Simulation summary

* an O vacancy with added N near the interface of amorphous Al2O3 on amorphous In3GaZn2O8, 2.6 Å into the amorphous In3GaZn2O8 from interface 1: r2SCAN meta-GGA (remark: one site in one model; the defect moves or rebonds away from this site; a lower structure may be missing; includes a wider rearrangement of the stack; an unsure charge correction; not checked against measurements) binding energy (positive if bound) relative to a free N atom (Fermi level at the VBM of amorphous In3GaZn2O8) 5.46 eV, binding energy (positive if bound) relative to a free N atom (Fermi level at mid-gap of amorphous In3GaZn2O8) 3.69 eV
* O-deficient site (V_O) with added N close to the a-HfO₂/a-SiO₂ interface, at a depth of 1.5 Å in amorphous SiO₂ from interface 1: r2SCAN meta-GGA (remark: one site in one model; not checked against measurements) binding energy (positive if bound) relative to a free N atom (charge +1 before and after) 4.45 eV, binding energy (positive if bound) relative to a free N atom (charge 0 before and after) 5.60 eV, binding energy (positive if bound) relative to a free N atom (Fermi level at the VBM of amorphous HfO2) 1.39 eV, binding energy (positive if bound) relative to a free N atom (Fermi level at mid-gap of amorphous HfO2) 6.07 eV, binding energy (positive if bound) relative to a free N atom (Fermi level at the CBM of amorphous HfO2) 9.13 eV
* defect complex of an oxygen vacancy and an added nitrogen atom near the a-SiO₂/a-InGaZnO₄ heterointerface (model 2), at a depth of 2.3 Å in amorphous InGaZnO₄ from interface 1: HSE06 hybrid DFT (remark: one site in one model; the defect moves or rebonds away from this site; an unsure charge correction; a lower structure may be missing; not checked against measurements) binding energy (positive if bound) relative to a free N atom (Fermi level at the VBM of amorphous InGaZnO4) 7.21 eV, binding energy (positive if bound) relative to a free N atom (Fermi level at mid-gap of amorphous InGaZnO4) 3.28 eV
* As vacancy–N complex in the interface region of Al₂O₃ on the Ga-terminated (001) surface of GaAs, 1.7 Å into the GaAs from interface 1, its upper cation-terminated (001) face against Al₂O₃: HISS (remark: one site in one model; includes a wider rearrangement of the stack; not checked against measurements) binding energy (positive if bound) relative to a free N atom (charge -1 before and after) 5.35 eV
* (V_O + N) complex near the interface of an amorphous Al₂O₃ layer on ZnO(112̄0), at a depth of 0.5 Å in amorphous Al₂O₃ from interface 1: r2SCAN meta-GGA (remark: one site in one model; not checked against measurements) binding energy (positive if bound) relative to a free N atom (charge 0 before and after) 5.94 eV